First-principles data

When hexagonal NaRh<sub>6</sub>Si<sub>4</sub> (P-6m2, no. 187) is calculated with r²SCAN, the σ<sub>abs</sub>/V for a small spherical nanoparticle in water at λ = 400–700 nm is 15 μm²/μm³ and the σ<sub>abs</sub>/V for a small spherical nanoparticle in water at λ = 700–1350 nm is 4.7 μm²/μm³.

We ran r²SCAN on hexagonal Zr<sub>3</sub>Ti<sub>2</sub>Sn<sub>3</sub> (P6<sub>3</sub>/mcm, no. 193) and found that its σ<sub>abs</sub>/V for a small spherical nanoparticle in water at λ = 400–700 nm is 15 μm²/μm³ and its σ<sub>abs</sub>/V for a small spherical nanoparticle in water at λ = 700–1350 nm is 4.3 μm²/μm³.